ZrSc2CaO6 [R3] (at 5 GPa) was studied in DFT (r2SCAN), where its lattice parameter a equals 5.437 angstrom, its c lattice constant equals 14.23 angstrom, its mass per unit volume equals 4.339 g/cm3, its average distance from each atom to its closest neighbor equals 2.066 angstrom, its minimum first-shell distance around O equals 2.021 angstrom and its distance from O to its farthest first-shell neighbor equals 2.445 angstrom.
NbTlO3 [R3m] was studied in DFT (r2SCAN), where its lattice parameter a equals 5.795 angstrom, its c lattice constant equals 7.149 angstrom, its mass per unit volume equals 8.273 g/cm3, its average distance from each atom to its closest neighbor equals 2.055 angstrom and its mean separation ⟨d⟩ between niobium and its 3 closest neighbors equals 1.875 angstrom.